Q: What does PBEsol (partly with r2SCAN force constants) + T-matrix and Boltzmann transport give for substitutional K on the Ga site in β-gallium(III) oxide (1×10²⁰ defects per cm³ on octahedral gallium sites, each of charge -2, ignoring scattering by free electrons and holes, mean over crystal directions) (remark: the same calculation in r2SCAN missed its lab check on dopants that give free carriers)?
A: The lattice thermal conductivity at 300 K with defect scattering from the mass difference only is 16.7 W/m·K.